Calculated properties

MoSe2/Ga2Se3 heterobilayer with polar α-In2Se3-type Ga2Se3, (2×2)/(√3×√3)R30° supercell, polar layer strained to match, polarization pointing away from MoSe2 on its octahedral side by rev-vdW-DF2 with spin-orbit coupling (remark: not checked against measurements) => energy of the highest MoSe2 valence state with respect to the vacuum underneath the polar layer -4.415 eV, conduction band offset of MoSe2 relative to the polar layer 1.053 eV, conduction band edge Ec of MoSe2 with respect to the vacuum level beneath the polar layer -2.990 eV